DFT results

gaseous LaPhCl2⁺ (doublet, rearranged, cation of: dichloro(phenyl)lanthanum) was studied in ωB97X-D3(BJ), where its Hirshfeld charge on the La atom equals 0.93 e, its Hirshfeld charge on each Cl atom equals -0.26 e, its Hirshfeld spin population on the La atom equals 0.02 and its Hirshfeld spin population on each Cl atom equals 0.00.

gaseous La(allyl)3⁻ (doublet, anion of: tris(allyl)lanthanum) was studied in ωB97X-D3(BJ), where its Hirshfeld charge on the La atom equals 0.42 e, its least positive Hirshfeld charge on one allyl ligand equals -0.50 e, its most positive Hirshfeld charge on one allyl ligand equals -0.43 e, its Hirshfeld spin population on the La atom equals 0.58, its lowest Hirshfeld spin population on one allyl ligand equals 0.08 and its highest Hirshfeld spin population on one allyl ligand equals 0.17.